First-principles data

[r2SCAN on r2SCAN+rVV10 geometries] α-cristobalite SiO2(101) slab with single (Q3) silanols at a coverage of 4.9 nm⁻², adsorbed product of the step O-AlMe2* + NH3 → O-AlMe(NH2)* + CH4 (earlier: AlMe3 monomer binds at O-H and loses Me as CH4), surface concentration Γ = 0.61 nm⁻² (remark: the product may have lower forms): ΔVL on adsorption with respect to the adsorbate-free substrate = -0.18 eV
[r2SCAN on r2SCAN+rVV10 geometries] clean monoclinic HfO2(-111) surface, reacted Cl2 (split into Cl (on O) and Cl (on Hf)), surface concentration Γ = 0.76 nm⁻² (remark: other products may be lower): ΔVL on adsorption with respect to the adsorbate-free substrate = 0.19 eV
[r2SCAN on r2SCAN+rVV10 geometries] Si(100)-p(2×2) (clean, buckled dimers), intact adsorbed Si(OEt)4, surface concentration Γ = 0.85 nm⁻² (remark: at best metastable, as a reacted form is lower): ΔVL on adsorption with respect to the adsorbate-free substrate = -1.17 eV
[r2SCAN on r2SCAN+rVV10 geometries] a-Al2O3 with OH coverage of 7.2 nm⁻², intact adsorbed Si2Cl6, surface concentration Γ = 0.90 nm⁻² (remark: one small patch, and a learned potential made the glass; the surface is metastable, as it has a lower form; a bond of the surface opens): ΔVL on adsorption with respect to the adsorbate-free substrate = 0.85 eV
[r2SCAN on r2SCAN+rVV10 geometries] a-InGaZnO4 with OH coverage of 6.9 nm⁻², reacted SiH2Cl2 (split into ClH2Si (on O) and Cl (on Ga)), surface concentration Γ = 0.86 nm⁻² (remark: one small patch, and a learned potential made the glass; the surface is metastable, as it has a lower form; other products may be lower): ΔVL on adsorption with respect to the adsorbate-free substrate = 0.48 eV
[r2SCAN on r2SCAN+rVV10 geometries] AlN(0001) surface with 3/4 of the topmost Al atoms terminated by NH2 and the remaining 1/4 by NH3, intact adsorbed HfCl4, surface concentration Γ = 1.00 nm⁻² (remark: the slab has an unscreened polarization field): ΔVL on adsorption with respect to the adsorbate-free substrate = 2.83 eV
[r2SCAN on r2SCAN+rVV10 geometries] β-Si3N4(0001) with 6.0 NH2 and 6.0 NH per nm², reacted atomic O (turned into H2NO (with NH2 from the slab, on Si)), coverage 0.67 per nm² (remark: other products may be lower): ΔVL on adsorption with respect to the adsorbate-free substrate = -0.05 eV